Computed values

- Cu₂HgSnSTe₃ in Cm, monoclinic, at 1.5 GPa: r2SCAN meta-GGA minimum optical phonon frequency ω_min at the Γ point (imaginary modes negative) 34.13 1/cm